Calculated properties

MACE-MPA-0 (machine-learned potential) run on Zn₄SSe₂Te in P3m1, (112̄0) surface, 6.0 Å film finished: γ_surf = 0.2 J/m^2
r2SCAN meta-GGA run on AlTi₂N MAX phase, (112̄0) surface, 6.0 Å film finished: γ_surf = 2.4 J/m^2
r2SCAN meta-GGA run on ThGeO₄ (thorium germanate) in I4₁/amd, (1 0 0) surface, 10.9 Å film finished: γ_surf = 0.9 J/m^2
PET-OMAD-S (machine-learned potential) run on ScAu2 in I4/mmm, (001) surface, 8.8 Å film finished: γ_surf = 1.6 J/m^2
DFT-LDA run on θ-aluminum oxide in C2/m, (1 1 0) surface, 5.7 Å film (remark: doubtful: it includes the strain energy of another functional's geometry) finished: γ_surf = 1.8 J/m^2; vs measured: Al2O3 (phase not stated): mean surface energy 0.905 J/m² (polycrystal)
PET-OMat-S (machine-learned potential) run on InAgYNa in P4mm, (1 1 0) surface, 7.7 Å film finished: γ_surf = 0.6 J/m^2
LDA+U run on VF₂ (vanadium(II) fluoride) in P4₂/mnm, (0 0 1) surface, 6.6 Å film (remark: doubtful: it includes the strain energy of another functional's geometry) finished: γ_surf = 1.4 J/m^2
PET-OMat-S (machine-learned potential) run on PbSi₃C₄ in P3m1, (112̄0) surface, 6.5 Å film finished: γ_surf = 1.1 J/m^2
SevenNet-l3i5 (machine-learned potential) run on ZnPd in R3̄m, (112̄0) surface, 7.1 Å film finished: γ_surf = 1.5 J/m^2
revPBE run on D019 Ti3In in P63/mmc, (0001) surface, 7.1 Å film (remark: doubtful: it includes the strain energy of another functional's geometry) finished: γ_surf = 1.7 J/m^2
DFT (PBE) run on Al3PAsSb in P3m1, (11-20) surface, 4.1 Å film finished: γ_surf = 0.5 J/m^2
PET-OMat-S (machine-learned potential) run on Ni₂PAsS₂ in P2₁, (0 0 1) surface, 11.3 Å film finished: γ_surf = 0.4 J/m^2